In$_5$SnBi (space group P4/mmm) / r2SCAN / absorption of a small sphere in water (400 to 700 nm): 7.2 μm²/μm³ / absorption of a small sphere in water (700 to 1350 nm): 1.5 μm²/μm³